DFT results

## InAlGaAs2P (Cm)
r2SCAN results
computed Eg: 0.90 eV